Simulation summary

crystal & space group & method & position of the hole polaron level relative to the valence band edge [eV] & hole self-trapping energy [eV] \\
\hline
monoclinic magnesium aluminum oxide (Mg$_3$Al$_{14}$O$_{24}$) & Cm & DFT-r2SCAN & 2.59 & 1.217 \\
NdSbO4 & P21/c & DFT-r2SCAN & 1.79 & 0.673 \\
tetragonal Sr$_4$OF$_6$ & P4$_2$/nmc & DFT-r2SCAN & 2.57 & 1.23 \\
tetragonal MgGa$_2$SiN$_4$ & I$\bar{4}$2m & r²SCAN+rVV10 & 0.68 & 0.10 \\